First-principles data

crystal, system, method, remark, segregation energy from a substitutional site in bulk Mo (negative if bound) [eV]
Y at the Σ11 (332)[1-10] symmetric tilt grain boundary in bcc Mo, "substituting on the most open Mo site, one solute atom per 0.93 nm²", r2SCAN meta-GGA, this method missed its lab check, -1.52